Computed values

| formula | system | theory | remark | mean Bader net atomic charge on manganese [e] | mean Bader net atomic charge on zirconium [e] | mean Bader net atomic charge on oxygen [e] |
|---|---|---|---|---|---|---|
| polar orthorhombic (Pca21) ZrO2 with Mn on 3.12% of the cation sites and compensating vacancies on 1.56% of the O sites | stress-free, one quasi-random Zr31MnO63 cell | r²SCAN+rVV10 | - | 1.51 | 2.69 | -1.35 |
| Pca2₁ ZrO2 with 9.38% Mn on cation sites, compensated by vacancies on 4.69% of O sites | σ = 0, single SQS configuration, Zr29Mn3O61 | r²SCAN+rVV10 | a more distorted form of the stress-free polar phase is lower | 1.51 | 2.68 | -1.35 |
| ZrO2 with the monoclinic P21/c structure, Mn acceptors on 6.25% of the cation sublattice, O-site vacancies (3.12%) providing charge compensation | σ = 0, single SQS configuration, Zr30Mn2O62 | r²SCAN+rVV10 | - | 1.51 | 2.68 | -1.34 |